Computed values

formula & space group & system & method & remark & result \\
\hline
tetragonal ZrNi2Al5 & #139 & r2SCAN-optimized geometry & HSE06 + Boltzmann transport with a constant mean free path & the same calculation in r2SCAN missed its lab check; so anisotropic that a polycrystal's value can lie far from the mean & low-field ordinary Hall constant at 295 K for a field applied along the a direction (positive if hole-like) 2.88 ×10⁻¹⁰ m³/C; low-field ordinary Hall coeff. (295 K, B ∥ c, n-type negative) 1.11 ×10⁻¹⁰ m³/C; direction-averaged initial slope dρ_H/dB of the ordinary Hall resistivity at 295 K (negative if electron-like) 2.29 ×10⁻¹⁰ m³/C \\
O interstitial defect in amorphous InGaZnO4, cooling rate = 270 K/ps & - & local structure when q = 0: peroxide unit, one O bound to Ga/Zn at 1.95/2.02 Å, the other to Zn/In at 1.95/2.15 Å & HSE06 (relaxed in HSE06) & a learned potential made the glass; not checked against measurements, and a related check on crystals missed; the RPA puts such levels lower in energy; one site in one model & (−2/0) transition level below the conduction band 1.02 eV \\
anatase TiO2 & - & hydrogen–hydrogen complex (H_i–H_i), charge +2, C2h symmetry, local vibrational mode: the 2nd highest of 4, shared by the defect's H and H & r2SCAN & - & harm. freq. 3571 cm^-1; harmonic LVM frequency ω after D substitution of both H atoms in the defect 2597 cm^-1; ω_harm (¹⁶O→¹⁸O, one O at 0.98 Å from defect H) 3561 cm^-1 \\
atomic Br adsorbed on Mo(321) & - & - & r2SCAN+rVV10//rev-vdW-DF2 & the same calculation in rev-vdW-DF2 missed its lab check & Ead (negative = bound) -4.47 eV; energy of formation from HBr(g) and H2(g) -2.78 eV \\
wurtzite AlN with La on 33.3% of the cation sites & - & (0001) film at +2% biaxial strain, one quasi-random Al32La16N48 cell & r2SCAN & not checked against measurements & c-axis longitudinal acoustic velocity with piezoelectric stiffening 7.03 km/s \\
loss of one H atom from adsorbed CH3CH(CH3)NCH2 to the Ni/Si-terminated NiSi(111) surface, leaving CH3CH(CH3)NCH* and H* & - & - & r2SCAN+rVV10//rev-vdW-DF2 & the same calculation in rev-vdW-DF2 missed its lab check & reaction barrier measured from the adsorbed reactant 0.82 eV; transition-state energy referenced to the vapor-phase reactant -2.01 eV \\
[MoO2(C4H3O5)(OH)]2- in aqueous media & - & distorted octahedral, singlet, ligand bound by 1 alcohol O and 2 carboxyl O; ligand, in any protonation state: L-malate & ωB97M-V/SMD//B3LYP-D4 with no outer waters & - & energy of the highest occupied molecular orbital -9.565 eV; LUMO eigenvalue (state may have diffuse character) 0.598 eV; implicit-solvent free energy of solvation -769.6 kJ mol⁻¹; dipole moment about the center of mass 4.57 D \\
Ta(C2H5)Br4* on Al-terminated Al3Ta(110) & - & - & rev-vdW-DF2 & - & shortest Ta(adsorbate)–Ta(surface) bond length 3.06 Å; smallest bond length between Ta of the adsorbate and Al of the surface 3.14 Å; smallest bond length between Br of the adsorbate and Al of the surface 2.48 Å; longest tantalum-bromine bond length in the adsorbate 2.69 Å; Ta-C bond length of the adsorbed species 2.33 Å; intra-adsorbate C–C bond length 1.53 Å \\
wurtzite Al0.83Sc0.17N with Y on 2.08% of the cation sites & - & stress-free, one quasi-random Al39Sc8YN48 cell, single domain & HSE06 & the same calculation in r2SCAN+rVV10 missed its lab check & 33 component of the piezoelectric strain tensor d 11.0 pm/V; 31 component of the piezoelectric strain tensor d -4.2 pm/V; 15 component of the piezoelectric strain tensor d -3.0 pm/V; effective piezoelectric coefficient d33,f of a clamped film along c 7.11 pm/V \\
gaseous TaCl2⁺ & - & triplet, cation of: tantalum dichloride & B2GP-PLYP-D3(BJ)//ωB97X-D3(BJ) & the singlet is spin-contaminated, so the true gap is probably about twice this & S–T gap E_singlet − E_triplet (without ZPVE) 0.18 eV \\
near-interface oxygen vacancy in a-ZrO2/a-SiO2 & - & 2.0 Å into the amorphous ZrO2 from interface 1, total charge +1, reaction: H in the O vacancy → the vacancy + H on a nearby anion & HSE06 + transition-state theory with a kT/h prefactor & one path at one site in one model; the products have a lower arrangement; not checked against measurements & common logarithm of the zero-point-corrected back-reaction rate in s⁻¹ at 125 °C 9.6; common logarithm of the zero-point-corrected back-reaction rate in s⁻¹ at 400 °C 11.2 \\
a rearranged form of amorphous Si3N4 with F and NH, after replacing 2.6 N per nm² by 3 F each & - & 1.16 nm² cell & r2SCAN+rVV10 & a rebuilt layer, which a real surface needn't reach; one patch of a glass that a learned potential made & pre-modification mean Bader charge, lifted surface Si bonded to 3 added F 3.19 e; average Bader atomic charge after the modification, for lifted surface Si bonded to 3 of the added F 3.35 e; mean bond length before surface treatment for the retained back bonds to nitrogen of a lifted surface silicon atom binding 3 added F 1.721 Å; average length of the remaining back bonds to N on the modified surface, for lifted surface Si binding 3 added F 1.702 Å \\
a-HfO2 (6.7 OH/nm²) & - & H2O adsorbed on a full inhibitor layer of trimethoxy(propyl)silane (bound by Si(nPr)(OMe)3 + H* → SiC5H13O2* + CH4O; 2.5 per nm²), at a gas pressure of 10 Pa, in a 1.19 nm² simulation cell & transition-state theory on rev-vdW-DF2//r2SCAN+rVV10 & r2SCAN+rVV10 missed its lab check on layers' densities and losses; one patch of a glass that a learned potential made & log10 of the equilibrium fractional coverage of the molecular (non-dissociated) precursor state at 250 °C, ignoring its reactions -7.0 \\
Rh-site Mn at the [1-10] symmetric tilt Σ3 (111) grain boundary in CsCl-type RhAl & - & one impurity atom per 0.61 nm² & PBEsol & not checked against measurements & solute segregation energy to the energetically preferred site from a substitutional site in bulk RhAl (negative if bound) 0.38 eV \\
tetragonal ordered Ge0.25Si0.75 & #115 & oxygen-on-germanium substitution, chemically ordered alloy & r2SCAN & may be far off, from a poor partition & Bader charge of the O atom in charge state 0 -1.70 e; Bader charge of the O atom in charge state -1 -1.71 e \\
perovskite phase of NaTaO3 & - & (001) film at -3% biaxial strain, space group Pna21, pseudocubic axes a ≤ b & r2SCAN+rVV10 & not checked against measurements & site-averaged Ta polar displacement δa 0.000 Å; site-averaged Ta polar displacement δb 0.000 Å; polar displacement parallel to c averaged over tantalum sites 0.068 Å \\
Si & - & platinum–nitrogen complex (Pt_Si–N_Si), charge +1, C3v symmetry, atom: the defect's N, with 3 Si and 1 Pt as neighbours & r2SCAN & - & highest single-atom vibrational wavenumber with all other atoms frozen 520 cm^-1; single-atom vibrational frequency along the axis of intermediate stiffness with all other atoms frozen 518 cm^-1; ν̃_E (softest axis, all other atoms fixed) 354 cm^-1 \\
gas-phase reaction NbCl5 + HF → NbFCl4 + HCl & - & - & r2SCAN-D4//PBE0-D3(BJ) & not checked against measurements & enthalpy of reaction at 298 K -29.7 kJ mol⁻¹ \\
monoclinic (P21/c) ZrO2 with Er on 18.8% of the cation sites and compensating vacancies on 4.69% of the O sites & - & stress-free, one quasi-random Zr26Er6O61 cell & r2SCAN & not checked against measurements; the polar phase is strongly distorted; a more distorted form of the stress-free polar phase is lower & ΔE vs. Pca2_1 -25.6 meV per formula unit \\
reaction Ru(C6H6)(chd)* → Ru(chd)* + C6H6* on Ru/Si-terminated CsCl-type RuSi(110) & - & chd: 1,3-cyclohexadiene & optB88-vdW//rev-vdW-DF2 & the same calculation in rev-vdW-DF2 missed its lab check; only an estimate, as no saddle converged & reaction barrier measured from the adsorbed reactant 2.12 eV; transition-state energy referenced to the vapor-phase reactant 1.21 eV \\
SiO2 on Si0.75Ge0.25(001) pseudomorphic to Si & - & Si dangling bond (backed by two Si and one Ge, a model of the Pb1 centre) near the interface, 1.0 Å into the Si0.75Ge0.25 from interface 1, total charge 0, reaction: Si• + HF → Si-F + H & HSE06 + transition-state theory with a kT/h prefactor & one path at one site in one model; a route with other bond changes is lower; an end point may not be fully relaxed; more than one step, with one saddle converged; the path dips below its start; not checked against measurements & log10 kf (kf in s⁻¹, ZPE-corrected) at 125 °C -8.3; log10 kf (kf in s⁻¹, ZPE-corrected) at 400 °C 0.6 \\
cyclo[C(CC)CCHCHCH] adsorbed on Al/Co-terminated CoAl(110) & - & - & optB88-vdW//rev-vdW-DF2 & the same calculation in rev-vdW-DF2 missed its lab check & energy of formation from CH4(g) and H2(g) 8.70 eV \\
SiO2 on (001) silicon (model 2) & - & Si atom (bonded to 3 O at 1.60 to 1.77 Å and 1 Si at 2.35 Å; 2.5 Å from the defect's centre; 0.6 Å into the amorphous SiO2 from the interface) at a Si dangling bond (backed by three O) (charge +1; 1.5 Å into the amorphous SiO2 from the interface) in a stack & HSE06 ΔSCF & atoms' shifts narrowly missed their lab check; one small model of the interface; the frozen core made Si's shifts 12% too large in test molecules & ΔBE (Si 2p, same atom, with defect minus without) 1.33 eV \\
tetragonal Al3Nb & #139 & aluminum interstitial, Strukturbericht D0_22 & RPBE + transition-state theory with r2SCAN vibrations & the same calculation in r2SCAN missed its lab check on diffusion in compounds & log₁₀ of the defect's own diffusivity parallel to c (cm²/s, not multiplied by defect concentration) at 300 °C -14.5 \\